Task: estimate the DFT-LDA result for a neutral Hf interstitial in BaHfS3 in Cmcm (30-atom cell).
Answer: computed largest gap near E_F 0.633 eV and computed E_gap (HOMO-LUMO) 0.000 eV

Q: What does EAM (force field) give for a Ni3Ti7(10-10) slab in P6_3mc, no. 186 (13.5 Å thick)?
A: The surface energy per unit area is 1.47 J/m^2.

Task: estimate the HSE result for S at the F position (S_F) in CsSrF3 (cesium strontium trifluoride) in Pm-3m, no. 221 (1 of 21 replaced).
Answer: computed largest gap near E_F 3.736 eV, computed E_gap (HOMO-LUMO) 1.991 eV and net spin magnetic moment per cell 1 μ_B

Task: estimate the HSE result for the (010) surface of V2Se3 in P21/m (6.5 Å film).
Answer: WF 5.23 eV

Task: estimate the GGA-PBEsol result for Sn2Rh3Ca in P6mm, no. 183.
Answer: N(E) within ~0.4 eV of E_F 0.533 states/eV per atom

Q: What does GGA-PBEsol give for Sn at the Si position (Sn_Si) in ordered AgGe0.5Si0.5Te2 in Fmm2, no. 42 (Sn doping level: 25%)?
A: The N(E) within ~0.4 eV of E_F is 0.281 states/eV per atom.

Q: What does r²SCAN give for a Pd3Fe(11-20) slab in R-3m, no. 166 (5.4 Å thick)?
A: The surface energy per unit area is 1.83 J/m^2.

Q: What does GGA-PBEsol give for BiCu6AsTe8 in Amm2, no. 38?
A: The volume per atom is 26.9 Å3/atom.